| formula | space group | case | method | result |
|---|---|---|---|---|
| CaPb₂SnTe₄ | P2/m, #10 | -1.2% axial strain in the [001] direction | PBEsol | mean atomic volume 32.3 Å³/atom |
| Ti₂MoAl | P4/mmm, #123 | - | PBEsol | B0 146 GPa |